Computed values

BaCo2(P2O7)2 [P-1, #2] was studied in r²SCAN+U shifted to the HSE06 gap, where its refractive index n (λ → ∞) equals 1.77, its high-frequency dielectric constant equals 3.15, its index of refraction at 589 nm equals 1.86, its birefringence in the long-wavelength limit equals 0.075, its birefringence at 589 nm equals 0.108 and its reciprocal dispersive power equals 8.7.